When Ag10P2S8ICl3 [#8] is calculated with DFT (PBE), the effective mass of electrons is 0.22 m₀.

We ran DFT (PBE) on the (110) surface of NbNiSi [F-43m] (10.0 Å film) and found that its theoretical band gap is 0.0 eV.

We ran r2SCAN meta-GGA on Pb_In (site 2 of 2) in In2Ga2AsSb3 [#160] (1 in every 8 substituted) and found that its DOS near E_F (about ±0.4 eV) is 0.099 states/eV per atom.

When neutral Sc_Al in Sc2Ga2AlN5 [#166] (vs. pure elements, 40 atoms/cell) is calculated with PET-MAD-S 1.6 (machine-learned potential), the formation enthalpy is -1.1 eV.

We ran revTPSS on a neutral Y-on-Ag antisite in AgY [Pm-3m] (32-atom cell) and found that its DOS near E_F (about ±0.4 eV) is 1.012 states/eV per atom.

When a neutral B interstitial in Ti3MoAl8 [Imm2] (24-atom cell, from the pure elements) is calculated with DFT-LDA (remark: doubtful: it includes the strain energy of another functional's geometry), the formation enthalpy is 0.2 eV.

We ran LAK on the (11-20) Y2ScAlO6 surface [#187] (5.3 Å thin film) (remark: doubtful: it includes the strain energy of another functional's geometry) and found that its E_surf is 1.3 J/m².

We ran DFT (PBEsol) on CoPtAl2 [#123] and found that its DOS near E_F (about ±0.4 eV) is 0.436 states/eV per atom, its spin polarization ratio near the Fermi energy is 5.13 % and its largest on-site spin moment is 0.700 μB.

When neutral V_In (site 3 of 3) in Au2In3Sn [#160] (supercell of 24 atoms) is calculated with DFT (PBEsol), the average displacement of first-nearest-neighbor atoms away from the defect site is 0.037 Å and the maximum atomic displacement in the host lattice is 0.117 Å.

We ran DFT (PBE) on VMoCo3Ni [C2] and found that its mass density is 8.980 g/cm3, its average nearest-neighbor distance is 2.517 Å, its length of lattice vector a is 4.405 Å, its unit-cell parameter b is 7.698 Å, its unit-cell edge length c is 4.408 Å and its cell angle beta (conventional cell) is 108.9 °.

When Cu_Zn (site 2 of 2) in HgCdZn2S4 [#156] (1 in every 8 substituted) is calculated with DFT (PBEsol), the substitutional energy is 1.6 eV.

When the (11-20) surface of InGa2AsSb2 [P3m1] (4.4 Å film) is calculated with DFT (PBE), the average nearest-neighbor distance is 2.585 Å, the z_max − z_min of the slab's atomic positions is 3.173 Å and the closest atom–atom distance is 2.446 Å.